* bare Mo(110), reaction Ru(tmm)(CO)3 → C7H5O3Ru* + H* (by C-H scission; Ru(tmm)(CO)3 = tricarbonyl(trimethylenemethane)ruthenium) at a full inhibitor layer of butanal (bound by butanal → C4H7O* + ½ H2; 5.9 per nm²), 1.54 nm² cell: r2SCAN+rVV10 (remark: not checked against measurements; a higher saddle may lie on the way; an unconfirmed saddle; the inhibitors move aside, over an unknown barrier) transition-state energy (relative to the separated reactants) 2.92 eV, activation barrier (from the adsorbed state) 3.41 eV, shift of the transition-state energy by the inhibitor (inhibited less uninhibited surface, each at its best site) 8.10 eV
* amorphous Al₂O₃ with 7.2 OH/nm², reaction O-H* + MoO2Cl2 → O-MoO2Cl* + HCl at a full inhibitor layer of 1,2-ethanedithiol (bound by ethanedithiol + OH* → C2H5S2* + H2O; 2.7 per nm²), less one molecule per cell,, surface cell area 1.11 nm²: rev-vdW-DF2//r2SCAN+rVV10 (remark: not checked against measurements; one patch of a glass that a learned potential made; the slab has a lower form) transition-state energy (relative to the separated reactants) -0.29 eV, activation barrier (from the adsorbed state) 1.02 eV, reaction energy (from the separated reactants to the adsorbed products) -0.88 eV, reaction energy (from the separated reactants to the separated products) -0.31 eV
* amorphous SiO₂ with 4.1 OH/nm², reaction O-H* + Ru(EtCp)2 → O-Ru(EtCp)* + EtCpH (Ru(EtCp)2 = bis(ethylcyclopentadienyl)ruthenium) at a full inhibitor layer of trimethoxy(phenyl)silane (bound by SiPh(OMe)3 + H* → SiC8H11O2* + CH4O; 2.1 per nm²), less one molecule per cell,, surface cell area 1.45 nm²: rev-vdW-DF2//r2SCAN+rVV10 (remark: not checked against measurements; one patch of a glass that a learned potential made; the reference layer relaxed to a lower form; the slab has a lower form) transition-state energy (relative to the separated reactants) 0.98 eV, activation barrier (from the adsorbed state) 1.84 eV, reaction energy (from the separated reactants to the adsorbed products) 0.42 eV, reaction energy (from the separated reactants to the separated products) 2.08 eV
* a-SiN:H with 20 at.% H (Si₄₄N₆₂H₂₆ model), reaction Si-N + H2 → Si-H + H-N of one molecule with one Si-N bond, local geometry of one site picked for a low-energy final state: 1.78 Å bond from the attacked Si (4 N ligands) to the leaving N (bound to 3 Si, angles to the bond 124° and 124°): r2SCAN+rVV10 (remark: barely checked against measurements; the glass is a bond-switching model; other bonds change too; probably about 0.2 eV too low, to judge by coupled cluster on molecules) transition-state energy (relative to the free gas and the empty glass) 1.27 eV, activation barrier (from the molecule's lowest state beside the bond) 1.22 eV
* bare Cu(111), reaction Zr(NMe2)4 → Zr(NMe2)3* + NMe2* (Zr(NMe2)4 = tetrakis(dimethylamido)zirconium) at a full inhibitor layer of acetic acid (bound by AcOH → C2H3O2* + ½ H2; 6.7 per nm²), less one molecule per cell,, 1.48 nm² cell: optB88-vdW//r2SCAN+rVV10 (remark: not checked against measurements; a higher saddle may lie on the way; the inhibitors move aside, over an unknown barrier; the top may be a constrained point on the way into the layer) transition-state energy (relative to the separated reactants) -0.83 eV, activation barrier (from the adsorbed state) 0.17 eV, shift of the transition-state energy by the inhibitor (inhibited less uninhibited surface, each at its best site) 0.25 eV
* amorphous Zr2Al2O7, reaction Al-O + NH3 → Al-NH2 + H-O of one molecule with one Al-O bond, lowest found in a search over such bonds: PBE0-D3(BJ) on r2SCAN+rVV10 geometries (remark: barely checked against measurements; a learned potential made the glass; probably about 0.2 eV too low, to judge by coupled cluster on molecules; the search is unsure in glasses with a metal; the attacked bond doesn't fully break) transition-state energy (relative to the free gas and the empty glass) 0.86 eV
* bare W(110) slab, reaction HfCp2Cl2 → C10H9Cl2Hf* + H* (by C-H scission; HfCp2Cl2 = dichlorobis(cyclopentadienyl)hafnium) at a full inhibitor layer of aniline (bound by aniline → C6H6N* + ½ H2; 2.0 per nm²), surface cell area 1.48 nm²: rev-vdW-DF2//r2SCAN+rVV10 (remark: not checked against measurements) transition-state energy (relative to the separated reactants) -0.26 eV, activation barrier (from the adsorbed state) 0.62 eV, shift of the transition-state energy by the inhibitor (inhibited less uninhibited surface, each at its best site) 1.61 eV, reaction energy (from the separated reactants to the adsorbed products) -1.13 eV
* clean TiN(100) surface, reaction MoO2Cl2 → MoO2Cl* + Cl* at a full inhibitor layer of 1,2,4-triazole (bound by triazole → C2H2N3* + ½ H2; 5.6 per nm²), less one molecule per cell,, surface cell area 1.78 nm²: optB88-vdW//r2SCAN+rVV10 (remark: not checked against measurements; its electronic state is in doubt) transition-state energy (relative to the separated reactants) -1.15 eV, activation barrier (from the adsorbed state) 0.48 eV, shift of the transition-state energy by the inhibitor (inhibited less uninhibited surface, each at its best site) 2.33 eV, reaction energy (from the separated reactants to the adsorbed products) -1.77 eV
* OSG (SiCOH) with a Si-CH₂-Si to Si-O-Si ratio of 1:3 (Si₃₂C₁₆O₄₈H₃₂ cell), reaction Si-O + H2O → Si-OH + H-O of one molecule with one Si-O bond, for one representative 1.63 Å Si–O bond, attacked Si coordinated by 2 O and 2 C, leaving O by 2 Si, Si–O–Si angle 145°: r2SCAN+rVV10 (remark: barely checked against measurements; the glass is a bond-switching model; probably about 0.2 eV too low, to judge by coupled cluster on molecules) transition-state energy (relative to the free gas and the empty glass) 1.42 eV, activation barrier (from the molecule's lowest state beside the bond) 1.97 eV
* bare Ru(0001) slab, reaction [C11H19O2]* + Hf(NMe2)4 → NMe2* + [C11H19O2]Hf(NMe2)3* (Hf(NMe2)4 = tetrakis(dimethylamido)hafnium) at a full inhibitor layer of 2,2,6,6-tetramethyl-3,5-heptanedione (enol) (bound by Hthd → C11H19O2* + ½ H2; 1.9 per nm²), surface cell area 1.57 nm²: rev-vdW-DF2//r2SCAN+rVV10 (remark: not checked against measurements; from a constrained structure, not a true saddle) transition-state energy (relative to the separated reactants) 2.98 eV, activation barrier (from the adsorbed state) 3.55 eV
* amorphous HfO₂ with 6.7 OH/nm², reaction [C2H3O2]* + HfCp2Cl2 → Cl* + [C2H3O2]Hf(C5H5)2Cl* (HfCp2Cl2 = dichlorobis(cyclopentadienyl)hafnium) at a full inhibitor layer of acetic acid (bound by AcOH + OH* → C2H3O2* + H2O; 6.7 per nm²), less one molecule per cell,, surface cell area 1.19 nm²: rev-vdW-DF2//r2SCAN+rVV10 (remark: not checked against measurements; an unconfirmed saddle; one patch of a glass that a learned potential made) transition-state energy (relative to the separated reactants) 0.72 eV, activation barrier (from the adsorbed state) 1.40 eV
* methyl-terminated OSG (SiCOH) with Me/Si = 1.0 (Si₂₂C₂₂O₃₃H₆₆ cell), reaction Si-CH3 + H2 → Si-H + CH4 of one molecule with one Si-CH3 bond, 3 typical bonds, averaged: r2SCAN on r2SCAN+rVV10 geometries (remark: barely checked against measurements; the glass is a bond-switching model; probably about 0.2 eV too low, to judge by coupled cluster on molecules) transition-state energy (relative to the free gas and the empty glass) 3.10 eV, activation barrier (from the molecule's lowest state beside the bond) 3.05 eV
* amorphous ZrSiO4, reaction Si-O + H2O → Si-OH + H-O of one molecule with one Si-O bond, at one 1.64 Å bond picked as typical, with the attacked Si bonded to 4 O, and the leaving O to 1 Si and 2 Zr at angles of 113° and 132° to the bond: r2SCAN+rVV10 (remark: barely checked against measurements; a learned potential made the glass; other bonds change too; probably about 0.2 eV too low, to judge by coupled cluster on molecules; the search is unsure in glasses with a metal; the highest of 3 saddles; the H passes by way of another atom; a higher saddle may lie on the way) transition-state energy (relative to the free gas and the empty glass) 1.07 eV
* non-crystalline Si₃N₄ with 4.3 surface NH₂ and 4.3 surface NH per square nanometer, reaction N-H* + GeCl4 → N-GeCl3* + HCl, surface cell area 1.16 nm²: HSE06-D3(BJ)//r2SCAN+rVV10 (remark: r2SCAN+rVV10 missed its lab check on barriers; its edge-sharing tetrahedra may be unusually reactive; one patch of a glass that a learned potential made; the slab has a lower form) transition-state energy (relative to the separated reactants) -0.55 eV
* amorphous Ta₂O₅ with 4.7 OH/nm², reaction Hf(NMe2)4 → HfC8H24N4(H2)* (in which the surface's O-H bond parts, with what it took from the surface in brackets; Hf(NMe2)4 = tetrakis(dimethylamido)hafnium) at a full inhibitor layer of trimethoxy(propyl)silane (bound by Si(nPr)(OMe)3 + H* → SiC5H13O2* + CH4O; 1.6 per nm²), surface cell area 1.27 nm²: ωB97M-V//r2SCAN+rVV10 (remark: not checked against measurements; one patch of a glass that a learned potential made; the slab has a lower form; the top may be a constrained point on the way into the layer) transition-state energy (relative to the separated reactants) -0.27 eV
* a-MoO₃ surface (4.1 OH nm⁻²) representing the native oxide of molybdenum, reaction [C2H3O2]* + Hf(NMe2)4 → NMe2* + [C2H3O2]Hf(NMe2)3* (Hf(NMe2)4 = tetrakis(dimethylamido)hafnium) at a full inhibitor layer of acetic acid (bound by AcOH + OH* → C2H3O2* + H2O; 4.1 per nm²), surface cell area 1.46 nm²: r2SCAN+rVV10 (remark: not checked against measurements; a lower path may exist; a structure isn't fully relaxed; from a constrained structure, not a true saddle; one patch of a glass that a learned potential made; the reference layer relaxed to a lower form) transition-state energy (relative to the separated reactants) -1.29 eV
* hydroxylated monoclinic ZrO₂(1̄11) with 4.5 bridging OH nm⁻², reaction [C2H3O2]* + Hf(NMe2)4 → NMe2* + [C2H3O2]Hf(NMe2)3* (Hf(NMe2)4 = tetrakis(dimethylamido)hafnium) at a full inhibitor layer of acetic acid (bound by AcOH + OH* → C2H3O2* + H2O; 4.5 per nm²), less one molecule per cell,, surface cell area 1.33 nm²: ωB97M-V//r2SCAN+rVV10 (remark: not checked against measurements; an unconfirmed saddle) transition-state energy (relative to the separated reactants) -0.06 eV, activation barrier (from the adsorbed state) 1.12 eV
* non-crystalline Si₄O₅N₂, reaction Si-O + HF → Si-F + H-O of one molecule with one Si-O bond, lowest located in a site search for this bond type: r2SCAN on r2SCAN+rVV10 geometries (remark: barely checked against measurements; a learned potential made the glass; probably about 0.2 eV too low, to judge by coupled cluster on molecules) transition-state energy (relative to the free gas and the empty glass) 0.25 eV
* non-crystalline GeS₂, reaction Ge-S + H2O → Ge-OH + H-S of one molecule with one Ge-S bond, lowest located in a site search for this bond type: rev-vdW-DF2 on r2SCAN+rVV10 geometries (remark: barely checked against measurements; a learned potential made the glass; probably about 0.2 eV too low, to judge by coupled cluster on molecules; the attacked bond doesn't fully break) transition-state energy (relative to the free gas and the empty glass) -0.17 eV